Simulation summary

tetragonal Rb2SeBr4 [#139]
functional: DFT (PBEsol)
volume per atom: 37.1 Å3/atom

Mg2CdSc6In3 [C2/m]
functional: PET-MAD-S 1.6 (machine-learned potential)
volume per atom: 22.3 Å3/atom